{"formula": "CsSc4FeOsTe2", "sg": "P4/mmm", "xc": "r²SCAN", "remark": "the magnetic order is undecided", "magnetization M [μ_B/atom]": 0.05}
{"formula": "tetragonal Cu₂Se (dicopper selenide)", "sg": "P4₃2₁2, no. 96", "case": "(102) face", "xc": "r²SCAN", "surface energy [J/m2]": 0.23}
{"formula": "hexagonal Sn₃BN₃", "sg": "P6₃/m, no. 176", "case": "(10-10) face", "xc": "r²SCAN", "ionization energy [eV]": 4.18}
{"formula": "monoclinic SrPt₃O₆", "sg": "C2/m, no. 12", "xc": "r²SCAN", "elastic shear modulus [GPa]": 38, "Young modulus [GPa]": 100}
{"formula": "tetragonal GaSnTaO₆", "sg": "P4₂nm, no. 102", "xc": "r2SCAN0", "volume per atom [Å³ per atom]": 11.0}
{"formula": "tetragonal Ti₂TcO₆", "sg": "P4₂/mnm, no. 136", "case": "(100) face, on: cation", "xc": "r2SCAN+U", "Ead of CO on a metal(loid) cation [eV]": -1.06, "Ead of H₂O on a metal(loid) cation [eV]": -1.67, "ΔΔE_ads(CO − H₂O) at a metal/metalloid ion site [eV]": 0.61}
{"formula": "Zn3PdO4", "sg": "P42/mmc", "xc": "the study of doping limits (r2SCAN, against HSE06's band edges)", "n-type doping limit below the CBM [eV]": -0.23}
{"formula": "orthorhombic LiHg₂InS₄", "sg": "Pmn2₁, no. 31", "xc": "r2SCAN+rVV10", "ρ [g/cm3]": 5.64, "formation energy ΔEcp relative to the most competing phases [meV/atom]": 24, "E_coh [eV/atom]": 2.92}
{"formula": "tetragonal VF₅ (vanadium(V) fluoride)", "sg": "P-4, no. 81", "xc": "r2SCAN+rVV10", "self-trapping energy EST for electrons [eV]": 1.38, "depth of the electron polaron state below the conduction band minimum [eV]": 2.80, "self-trapping energy of a metal- or metalloid-centered electron polaron [eV]": 1.38}
{"formula": "monoclinic Li₂GaBS₄", "sg": "Pc, no. 7", "xc": "a calculation of effective masses (r2SCAN on HSE06's structure, without spin-orbit coupling)", "abs(Ec↑ − Ec↓) [eV]": 0.00, "energy of the next band above the CBM at the same k-point, relative to the CBM [eV]": 0.28, "smallest energy separation to the next band among states near the valence band maximum [eV]": 0.07, "mh* along the lightest direction [m_0]": 0.44, "largest principal effective mass of holes [m_0]": 2.51, "splitting between the spin-up and spin-down valence band maxima [eV]": 0.00}
{"formula": "monoclinic Fe(NO₃)₂ (iron dinitrate)", "sg": "C2/c, no. 15", "xc": "r2SCAN+U+rVV10", "theoretical lowest direct bandgap [eV]": 2.39}
{"formula": "triclinic Hf₁₅OsO₃₂", "sg": "P1, no. 1", "xc": "HSE", "bandgap calculated with spin–orbit coupling (SOC) [eV]": 2.89}
{"formula": "Ti3BO", "sg": "Pnma", "case": "(810) surface", "xc": "r²SCAN", "surface energy [J/m2]": 2.50}
{"formula": "tetragonal Sc₃Al₂N₂", "sg": "I4/mmm, no. 139", "xc": "r²SCAN", "volume per atom [Å³ per atom]": 14.3}
{"formula": "tetragonal La₂Hf₂O₅S₂", "sg": "I4/mmm, no. 139", "case": "(001) face", "xc": "r²SCAN", "ionization energy [eV]": 6.48}
{"formula": "In6AsP5", "sg": "C222", "xc": "r2SCAN+rVV10", "volume per atom [Å³ per atom]": 25.9}
{"formula": "orthorhombic B₁₀O₉N₄", "sg": "Amm2, no. 38", "xc": "r²SCAN", "B0 [GPa]": 47}
{"formula": "monoclinic BaTe₃O₉", "sg": "P2₁/m, no. 11", "case": "(101) face", "xc": "r²SCAN", "semilocal IP [eV]": 5.05, "EA (semi-local DFT) [eV]": 2.52}
{"formula": "Sc3ZrAs4", "sg": "Pm-3m", "xc": "r²SCAN", "magnetization M [μ_B/atom]": 0.00}
{"formula": "tetragonal Zr₃In", "sg": "I4/mmm, no. 139", "case": "(001) face", "xc": "the study of adsorption in HSE06 (starting from r2SCAN's structures)", "HSE06 adsorption energy of H [eV]": -1.23}
{"formula": "monoclinic TiAgAl", "sg": "P2/m, no. 10", "case": "(001) face", "xc": "r²SCAN", "surface energy [J/m2]": 1.00}
{"formula": "cubic Re₂FeNi₁₂Ir₈B₆", "sg": "Fm-3m, no. 225", "case": "(111) face", "xc": "PET-MAD", "ΔE_ads of undissociated H₂O (relaxed and computed with an ML potential) [eV]": -0.74}
{"formula": "trigonal CsNb₆O₅(BO₃)₂", "sg": "P-3m1, no. 164", "xc": "r²SCAN", "elastic shear modulus [GPa]": 31, "Young modulus [GPa]": 81}
{"formula": "orthorhombic Bi₃Sb₂Br₁₅", "sg": "Cmc2₁, no. 36", "xc": "r2SCAN+rVV10", "magnetization M [μ_B/atom]": 0.00}